Simulation summary

## ZnSiN2 [P3m1]
LDA results
average volume per atom: 10.2 Å³/atom